Computed values

## C26H32Cl4N4O2Pt (#2)
r2SCAN+rVV10 results
average partial charge on nitrogen by Bader partitioning: -0.88 e
average partial charge on hydrogen by Bader partitioning: 0.04 e
average partial charge on platinum by Bader partitioning: 1.21 e
average partial charge on carbon by Bader partitioning: 0.17 e
average partial charge on oxygen by Bader partitioning: -0.80 e
average partial charge on chlorine by Bader partitioning: -0.43 e

## Nb4W2Ge3C3 (#15)
DFT (r2SCAN) results
average partial charge on niobium by Bader partitioning: 1.41 e
average partial charge on tungsten by Bader partitioning: 1.02 e
average partial charge on germanium by Bader partitioning: -0.79 e
average partial charge on carbon by Bader partitioning: -1.77 e

## Fr2LiGa3F12 (#166)
DFT (r2SCAN) results
average partial charge on francium by Bader partitioning: 0.96 e
average partial charge on lithium by Bader partitioning: 0.93 e
average partial charge on gallium by Bader partitioning: 2.21 e
average partial charge on fluorine by Bader partitioning: -0.79 e

## LiSbS2 (#148)
DFT (r2SCAN) results
average partial charge on lithium by Bader partitioning: 0.91 e
average partial charge on antimony by Bader partitioning: 1.20 e
average partial charge on sulfur by Bader partitioning: -1.06 e

## lithium cerium tetraphosphate (#15)
r2SCAN+U results
average partial charge on lithium by Bader partitioning: 0.91 e
average partial charge on cerium by Bader partitioning: 2.37 e
average partial charge on phosphorus by Bader partitioning: 3.88 e
average partial charge on oxygen by Bader partitioning: -1.57 e

## Zr5GeSb3 (#193)
DFT (r2SCAN) results
average partial charge on zirconium by Bader partitioning: 1.19 e
average partial charge on germanium by Bader partitioning: -1.33 e
average partial charge on antimony by Bader partitioning: -1.54 e

## K2NiF4-type cesium tetrachlorocadmate
r2SCAN+rVV10 results
average partial charge on cesium by Bader partitioning: 0.87 e
average partial charge on cadmium by Bader partitioning: 1.22 e
average partial charge on chlorine by Bader partitioning: -0.74 e

## CsTlSeO3 (P-3m1)
DFT (r2SCAN) results
average partial charge on cesium by Bader partitioning: 0.86 e
average partial charge on thallium by Bader partitioning: 0.80 e
average partial charge on selenium by Bader partitioning: 1.92 e
average partial charge on oxygen by Bader partitioning: -1.19 e

## Dy4Bi2S9 (#62)
DFT (r2SCAN) results
average partial charge on dysprosium by Bader partitioning: 1.96 e
average partial charge on bismuth by Bader partitioning: 1.39 e
average partial charge on sulfur by Bader partitioning: -1.18 e

## double perovskite Ba2ScNbO6
DFT (r2SCAN) results
average partial charge on barium by Bader partitioning: 1.58 e
average partial charge on scandium by Bader partitioning: 2.10 e
average partial charge on niobium by Bader partitioning: 2.84 e
average partial charge on oxygen by Bader partitioning: -1.35 e

## BaFeNpO5 (#15)
r2SCAN+U results
average partial charge on barium by Bader partitioning: 1.62 e
average partial charge on iron by Bader partitioning: 1.45 e
average partial charge on neptunium by Bader partitioning: 2.83 e
average partial charge on oxygen by Bader partitioning: -1.18 e

## Ca4Al5Si6 (#36)
DFT (r2SCAN) results
average partial charge on calcium by Bader partitioning: 1.36 e
average partial charge on aluminum by Bader partitioning: 1.58 e
average partial charge on silicon by Bader partitioning: -2.22 e